interstitial C at the asymmetric 35.4° grain boundary (1 -4 1)/(-11 -4 5) (Σ27) in bcc Mo, site ranked 3 of 67 from the most stable by a learned potential, 0.79 solute atoms per nm² by r²SCAN (remark: not checked against measurements) -> E_seg relative to the most stable site in bulk Mo (negative if bound) -2.38 eV